Computed values

amorphous InGaZnO4, O atom (bonded to 1 In and 2 Ga; 2.73 Å from the defect) at interstitial H (charge -1; as H on metal; nearest metals Ga at 1.6 Å, Zn at 1.8 Å, Zn at 2.9 Å, Zn at 3.2 Å and Zn at 3.3 Å)
functional: DFT-r2SCAN
remark: such values missed their lab check; a learned potential made the glass; the structure isn't a minimum in HSE06; usually not the lowest form at this charge
quadrupole coupling C_Q of ¹⁷O: 5.07 MHz
field-gradient asymmetry η: 0.25